DFT results

Crystal & Space group & Case & Functional & Result \\
\hline
InSb-IV & Cmcm & Ir substituting for In (site 1 of 2), 1 in 12 & rev-vdW-DF2 & density of electronic states g(E) within roughly 0.4 eV on either side of the Fermi level 0.436 states/eV per atom \\
Hf4Co7Ge6 & Im-3m & - & PBEsol+DMFT & long-time d-shell moment in the paramagnet (maximum over sites) 0.157 μ_B; maximum equal-time d-shell moment 1.421 μ_B \\
(010)-oriented monoclinic ZnHgCdSe3 surface & Cm & 6.3 Å film & SCAN+rVV10 & calculated direct band gap 1.504 eV \\
orthorhombic In2SeS & Pmn21 & nanosheet, 1 layer & TASK & calculated direct band gap 2.771 eV \\